At the r²SCAN level, C15 Ir2Sr (remark: without LO-TO splitting) shows a highest zone-center phonon of 188 cm⁻¹.
At the PBEsol level, ordered Ge0.25Si0.75C (space group P3m1, no. 156) ((0001) biaxial strain, ε = +1.5%) shows a volume of 11.0 Å³ per atom.
At the MACE-MPA-0 (machine-learned potential) level, Al6MoTi (space group P4/mmm, no. 123) (ε_[001] = +2%, uniaxial) shows an energy relative to the unstrained cell of 4.799 meV/atom and a uniaxial stress, positive in tension of 5.066 GPa.
According to PBE, Zn2SiO4 (space group I-42d, no. 122) (remark: doubtful) has a hole mass (harmonic mean over directions) of 3.219 m_e.
At the PBE level, orthorhombic NaOH (+5.4% shear, axes [100] and [010]) shows an electron effective mass of 0.49 electron masses.
According to r²SCAN+rVV10, GaBNP (space group P3m1) (at 4 GPa) has a volume of 12.3 Å³ per atom.
At the HSE06@PBE level, Sn2HfSiO8 (space group Pmmm, no. 47) ((001) biaxial strain, ε = -1%) shows a calculated smallest direct gap of 3.714 eV.
At the PBEsol level, FeP2S4 (space group Pnma, no. 62) (at 3 GPa) (remark: doubtful) shows a calculated smallest direct gap of 0.324 eV.